Computed values

## SiO₂ (amorphous, surface OH: 4.1 nm⁻²), band of the rock of CH3 bonded to C (mixed with the C-C stretch of CH2 bonded to C and Si; skeletal bend at Si bonded to C and three O; the lower in wavenumber of 2 such; one mode per cell) at the reacting site after the step O-H* + Si(nPr)(OMe)3 → O-Si(nPr)(OMe)2* + MeOH, in-plane cell area of 1.5 nm²
rev-vdW-DF2 results
remark: such values missed their lab check in r2SCAN+rVV10; one small patch, and a learned potential made the glass; the product may have lower forms
harmonic wavenumber: 886 cm-1

## clean Si(111)-2×2 with adatoms, band of the scissor of PH2 bonded to Si (one mode per cell) at the reacting site after the step PH3(g) → PH2* + H* (at an adatom and the nearest rest atom (bare Si and bare Si)), in-plane cell area of 1.5 nm²
DFT (PBEsol) results
remark: the product may have lower forms
harmonic wavenumber: 1015 cm-1